DFT results

## orthorhombic GaScSr$_2$O$_5$, mobile electrons
HSE06 + spin-orbit coupling results
thermopower at 900 K for a doping level of 1e+18 cm⁻³: -538 μV K⁻¹
thermopower at 900 K for a doping level of 1e+19 cm⁻³: -342 μV K⁻¹
thermopower at 900 K for a doping level of 1e+20 cm⁻³: -159 μV K⁻¹

## ordered Hf$_{0.5}$Ti$_{0.5}$Se$_2$ [P2/m], hole transport
HSE06 + spin-orbit coupling results
thermopower at 900 K for a doping level of 1e+18 cm⁻³: 74 μV K⁻¹
thermopower at 900 K for a doping level of 1e+19 cm⁻³: 122 μV K⁻¹
thermopower at 900 K for a doping level of 1e+20 cm⁻³: 178 μV K⁻¹
thermopower at 900 K for a doping level of 1e+21 cm⁻³: 74 μV K⁻¹

## BaZnOSe [Cmcm], holes
r²SCAN + spin-orbit coupling results
thermopower at 900 K for a doping level of 1e+18 cm⁻³: 630 μV K⁻¹
thermopower at 900 K for a doping level of 1e+19 cm⁻³: 433 μV K⁻¹
thermopower at 900 K for a doping level of 1e+20 cm⁻³: 243 μV K⁻¹
thermopower at 900 K for a doping level of 1e+21 cm⁻³: 96 μV K⁻¹

## half-Heusler IrHfSb, mobile electrons
r²SCAN + spin-orbit coupling results
thermopower at 900 K for a doping level of 1e+18 cm⁻³: -513 μV K⁻¹
thermopower at 900 K for a doping level of 1e+19 cm⁻³: -324 μV K⁻¹
thermopower at 900 K for a doping level of 1e+20 cm⁻³: -188 μV K⁻¹
thermopower at 900 K for a doping level of 1e+21 cm⁻³: -168 μV K⁻¹

## In$_2$Te$_2$S [I4$_1$md], mobile electrons
r²SCAN + spin-orbit coupling results
thermopower at 900 K for a doping level of 1e+18 cm⁻³: -693 μV K⁻¹
thermopower at 900 K for a doping level of 1e+19 cm⁻³: -496 μV K⁻¹
thermopower at 900 K for a doping level of 1e+20 cm⁻³: -302 μV K⁻¹
thermopower at 900 K for a doping level of 1e+21 cm⁻³: -123 μV K⁻¹

## sodium phosphite [P2$_1$/c], mobile electrons
r²SCAN + spin-orbit coupling results
thermopower at 900 K for a doping level of 1e+18 cm⁻³: -715 μV K⁻¹
thermopower at 900 K for a doping level of 1e+19 cm⁻³: -517 μV K⁻¹
thermopower at 900 K for a doping level of 1e+20 cm⁻³: -319 μV K⁻¹
thermopower at 900 K for a doping level of 1e+21 cm⁻³: -127 μV K⁻¹

## Cs2Pt3Se4 [Fmmm], holes
r²SCAN + spin-orbit coupling results
thermopower at 900 K for a doping level of 1e+18 cm⁻³: 685 μV K⁻¹
thermopower at 900 K for a doping level of 1e+19 cm⁻³: 495 μV K⁻¹
thermopower at 900 K for a doping level of 1e+20 cm⁻³: 302 μV K⁻¹
thermopower at 900 K for a doping level of 1e+21 cm⁻³: 136 μV K⁻¹

## AgTaF6 [R-3], holes
HSE06 + spin-orbit coupling results
remark: The holes are so heavy that they may hop rather than move in bands, which the calculation assumes
thermopower at 900 K for a doping level of 1e+18 cm⁻³: 888 μV K⁻¹
thermopower at 900 K for a doping level of 1e+19 cm⁻³: 689 μV K⁻¹
thermopower at 900 K for a doping level of 1e+20 cm⁻³: 490 μV K⁻¹
thermopower at 900 K for a doping level of 1e+21 cm⁻³: 290 μV K⁻¹